Relaxed structures from a DFT study of Bi on Zn's site in Zn4SeS3 (P-43m)

They can include metastable forms and reference structures, such as a clean host or a free molecule. Learned potentials proposed many of the starting structures, and made any amorphous part.

A periodic cell (BiS18Se6Zn23, charge -2, net moment 1 μB), relaxed in DD-RSH-CAM with forces of up to 0.14 eV/Å left:
48
Lattice="-5.4591 -5.4591 5.4591 -5.4591 5.4591 5.4591 -5.4591 0 -10.9182" pbc="T T T"
Zn -6.8 1.452 -6.997
Se -5.41 0.033 -5.563
S -8.242 2.67 -5.594
S -8.215 -2.578 -5.498
Zn -6.858 -1.32 -4.113
Zn -9.52 1.436 -4.068
Bi -8.81 -4.5 -3.26
S -2.628 0.007 -2.781
S -5.253 2.552 -2.789
S -11.044 2.651 -2.774
S -10.98 -2.534 -2.742
S -5.371 -2.521 -2.729
S -8.188 0.064 -2.732
S -7.676 4.334 -2.213
Zn -6.975 -3.728 -1.506
Zn -9.577 -1.295 -1.385
Zn -3.98 -1.268 -1.388
Zn -12.473 1.437 -1.353
Zn -6.884 1.516 -1.433
Zn -9.657 3.749 -1.289
Se -5.46 0.083 -0.021
S -8.193 -2.507 0.097
Se -11.028 0.048 0.066
S -8.245 2.534 0.206
Zn -9.353 -4.134 1.275
Zn -12.216 -1.698 1.26
Zn -1.364 -1.329 1.32
Zn -6.849 4.054 1.3
Zn -4.037 1.452 1.363
Zn -6.844 -1.243 1.467
Zn -9.629 1.325 1.585
S -5.456 -2.632 2.712
S -2.713 0.049 2.652
S -5.463 2.753 2.677
S -8.208 0.022 2.861
Zn -6.853 -3.987 4.028
Zn -4.035 -1.305 4.029
Zn -9.621 -1.39 4.072
Zn -6.867 1.501 4.07
Se -5.51 -5.37 5.392
S -8.203 -2.654 5.441
Se -11.029 0.127 5.359
Se -5.48 0.066 5.423
S -8.222 2.775 5.469
Zn -6.906 -1.29 6.849
Zn -9.613 1.433 6.81
S -8.291 0.066 8.162
Zn -9.61 -1.33 9.512

A periodic cell (BiS18Se6Zn23, charge -3), relaxed in DD-RSH-CAM with forces of up to 0.11 eV/Å left:
48
Lattice="-5.4591 -5.4591 5.4591 -5.4591 5.4591 5.4591 -5.4591 0 -10.9182" pbc="T T T"
Zn -6.804 1.511 -6.955
Zn -9.501 -1.299 -6.871
S -8.243 -2.599 -5.477
Se -5.497 0.086 -5.459
S -8.212 2.732 -5.544
Zn -6.89 -1.356 -4.086
Zn -12.315 -1.3 -4.002
Zn -9.495 1.498 -4.03
S -11.151 2.68 -2.859
S -10.913 -2.627 -2.791
S -2.64 0.03 -2.773
S -5.428 -2.583 -2.717
S -8.175 0.078 -2.729
S -7.817 3.917 -2.008
Zn -10.012 4.42 -1.87
Zn -6.988 -3.901 -1.527
Zn -9.545 -1.343 -1.455
Zn -4.036 -1.27 -1.44
Zn -6.947 1.634 -1.438
Zn -15.03 -1.276 -1.326
Zn -12.42 1.456 -1.299
Se -5.448 0.114 -0.057
S -8.14 -2.557 0.011
Se -10.916 0.028 0.006
S -8.099 2.456 0.422
Zn -1.46 -1.321 1.23
Zn -9.333 -4.091 1.263
Zn -12.262 -1.517 1.35
Zn -6.837 -1.234 1.4
Zn -4.051 1.441 1.392
Zn -6.816 4.024 1.402
Zn -9.609 1.305 1.603
Bi -14.049 0.643 2.027
S -10.67 -2.849 2.642
S -5.454 -2.618 2.692
S -2.707 0.051 2.682
S -5.384 2.765 2.776
S -8.188 -0.048 2.883
Zn -6.875 -3.953 4.016
Zn -6.852 1.465 4.046
Zn -9.584 -1.437 4.109
Se -5.545 -5.318 5.404
Se -11.018 0.064 5.389
S -8.27 2.749 5.391
S -8.178 -2.658 5.505
Se -5.462 0.08 5.463
Zn -9.602 1.42 6.811
S -8.262 0.086 8.191

A periodic cell (BiS18Se6Zn23, net moment 1 μB), relaxed in DD-RSH-CAM:
48
Lattice="-5.4591 -5.4591 5.4591 -5.4591 5.4591 5.4591 -5.4591 0 -10.9182" pbc="T T T"
Zn -6.967 1.35 -6.833
S -7.999 -2.477 -5.752
Se -5.421 0.044 -5.499
S -8.247 2.715 -5.457
Se -10.918 -5.445 -5.449
Zn -6.808 -1.327 -4.06
Zn -9.536 1.387 -4.066
Bi -9.153 -3.693 -3.69
S -10.922 2.718 -2.775
S -5.478 -2.712 -2.716
S -8.205 0.008 -2.734
S -2.726 -0.027 -2.734
S -5.421 2.66 -2.734
S -11.218 -2.492 -2.537
Zn -12.289 1.358 -1.483
Zn -6.83 -4.061 -1.354
Zn -4.061 -1.396 -1.393
Zn -6.871 1.397 -1.399
Zn -9.538 -1.33 -1.345
Zn -9.568 3.927 -1.326
S -8.202 -2.717 -0.008
Se -5.478 -0.008 -0.009
Se -10.958 0.044 0.056
S -8.193 2.661 0.06
Zn -9.469 -4.079 1.395
Zn -12.262 -1.529 1.354
Zn -6.893 -1.378 1.392
Zn -4.091 1.427 1.354
Zn -6.862 4.04 1.403
Zn -9.535 1.393 1.47
S -2.754 0.029 2.646
S -5.523 -2.725 2.713
S -5.473 2.709 2.728
S -8.203 -0.01 2.756
S -13.438 -0.323 2.953
Zn -4.139 -1.323 3.933
Zn -9.558 -1.402 4.048
Zn -6.863 -4.096 4.068
Zn -6.873 1.401 4.068
Zn -4.117 4.064 4.068
S -8.218 -2.734 5.415
Se -10.903 -0.011 5.497
Se -5.48 -0.013 5.457
S -8.209 2.722 5.458
Zn -7.003 -1.327 6.798
Zn -6.861 4.067 6.816
Zn -9.554 1.438 6.869
S -8.269 0.032 8.196
